First-principles data

At the transition-state theory on rev-vdW-DF2//r2SCAN+rVV10 level, the reaction [C8H17S]* + HfCp(NMe2)3 → NMe2* + [C8H17S]Hf(C5H5)(NMe2)2 (HfCp(NMe2)3 = (cyclopentadienyl)tris(dimethylamido)hafnium) at a full inhibitor layer of 1-octanethiol (bound by OctSH + OH* → C8H17S* + H2O; 4.2 per nm²), less one molecule per cell, on a-HfO$_{2}$ slab with 6.7 surface OH per nm² (1.19 nm² surface unit cell, gas-phase pressure of 10 Pa) (remark: not checked against measurements; from a constrained structure, not a true saddle; one patch of a glass that a learned potential made; the separated products may be too high; with estimated vibrations) shows a log10(r$_{net}$ / s⁻¹) per site at 150 °C, competing reactions neglected of -15.2, a log10(r$_{net}$ / s⁻¹) per site at 250 °C, competing reactions neglected of -13.7 and a log10(r$_{net}$ / s⁻¹) per site at 350 °C, competing reactions neglected of -12.6.
According to transition-state theory on rev-vdW-DF2//r2SCAN+rVV10, the reaction Hf(MeCp)2Me(OMe) → Hf(MeCp)2(OMe)* + Me* (Hf(MeCp)2Me(OMe) = methoxo(methyl)bis(methylcyclopentadienyl)hafnium) on H/Ru(0001) (θ = 1 ML, fcc hollows) (1.01 nm² surface unit cell, gas-phase pressure of 10 Pa) (remark: this method missed its lab check on sticking probabilities; another reaction may be faster; crowded by its periodic images; from a constrained structure, not a true saddle; the product can fall back, so it assumes a further step that takes 1 s; with estimated vibrations) has a log10(r$_{net}$ / s⁻¹) per site at 150 °C, competing reactions neglected of -15.3, a log10(r$_{net}$ / s⁻¹) per site at 250 °C, competing reactions neglected of -15.4, a log10(r$_{net}$ / s⁻¹) per site at 350 °C, competing reactions neglected of -15.5 and a log10(r$_{net}$ / s⁻¹) per site at 450 °C, competing reactions neglected of -15.5.
According to transition-state theory on optB88-vdW//r2SCAN+rVV10, the reaction Hf(NMe2)4 → Hf(NMe2)3* + NMe2* (Hf(NMe2)4 = tetrakis(dimethylamido)hafnium) at a full inhibitor layer of aniline (bound by aniline → C6H6N* + ½ H2; 3.5 per nm²), less one molecule per cell, on W(110), with half a layer of O in threefold hollows (2×1) (1.70 nm² cell, gas at 10 Pa) (remark: not checked against measurements; from a constrained structure, not a true saddle; the product can fall back, so it assumes a further step that takes 1 s; with estimated vibrations) has a log10(r$_{net}$ / s⁻¹) per site at 150 °C, competing reactions neglected of -16.2, a log10(r$_{net}$ / s⁻¹) per site at 250 °C, competing reactions neglected of -16.9 and a log10(r$_{net}$ / s⁻¹) per site at 350 °C, competing reactions neglected of -17.4.
According to transition-state theory on optB88-vdW//r2SCAN+rVV10, the reaction [C7H5O2]* + Ru(EtCp)2 → EtCp* + [C7H5O2]Ru(EtCp) (Ru(EtCp)2 = bis(ethylcyclopentadienyl)ruthenium) at a full inhibitor layer of benzoic acid (bound by PhCOOH + OH* → C7H5O2* + H2O; 3.4 per nm²) on a-SiO$_{2}$ slab with 4.1 surface OH per nm² (1.45 nm² surface unit cell, gas-phase pressure of 10 Pa) (remark: not checked against measurements; from a constrained structure, not a true saddle; one patch of a glass that a learned potential made; the final products' energy is unknown; the slab has a lower form; with estimated vibrations) has a log10(r$_{net}$ / s⁻¹) per site at 150 °C, competing reactions neglected of -56.3, a log10(r$_{net}$ / s⁻¹) per site at 250 °C, competing reactions neglected of -46.2 and a log10(r$_{net}$ / s⁻¹) per site at 350 °C, competing reactions neglected of -39.3.